DFT results

According to PET-OMAD-S (machine-learned potential), orthorhombic WIr₂TaO₈ (Cmm2, #35) (remark: doubtful: it relaxed to a cell whose proportions differ from the given one's by over 8%; without LO-TO splitting) has a highest phonon wavenumber at q = 0 (without LO–TO splitting) of 845 cm-1. According to optB88-vdW, SrCd2As2 (P-3m1) (remark: doubtful: the differences between the cells may be largely numerical noise or rounding; without LO-TO splitting) has a highest phonon wavenumber at q = 0 (without LO–TO splitting) of 167 cm-1. At the SevenNet-l3i5 (machine-learned potential) level, trigonal NbTa₂C₃ (P3, #143) (remark: without LO-TO splitting) shows a highest phonon wavenumber at q = 0 (without LO–TO splitting) of 744 cm-1. At the DFT (PBEsol) level, LaLuO3 (P3m1) (+1.5% uniaxial strain along [11-20], other dimensions held) (remark: without LO-TO splitting) shows a highest phonon wavenumber at q = 0 (without LO–TO splitting) of 525 cm-1.